## Mg3Se2Te (Imm2)
DD-r²SCANH results
calculated VBM–CBM gap: 3.78 eV

## BaNi₂O₇Pb₂ (I4/mmm), with the lattice vectors of BaNi₂Sn₂O₇
HISS results
largest local magnetic moment (spin contribution): 1.772 μ_B